Calculated properties

fluorinated m-HfO<sub>2</sub>(-111) (18.3 F/nm²) with adsorbed RuO<sub>4</sub>, molecularly adsorbed at 0.76 per nm²
functional: r2SCAN+rVV10
remark: the surface is metastable, as it has a lower form; a bond of the surface opens
shortest O(adsorbate)-Hf(surface) bond length: 2.33 Å
maximum change in Ru–O bond length upon adsorption: 0.036 Å